DFT results

* Pb6ZnBa (space group P4/mmm): PBEsol N(E) within ~0.2 eV of EF 0.407 states/eV per atom, shear modulus (VRH average) 5.52 GPa, isotropic Young's modulus in the Voigt–Reuss–Hill (VRH) scheme 15.83 GPa, C11 43.99 GPa, C12 37.62 GPa, C13 32.15 GPa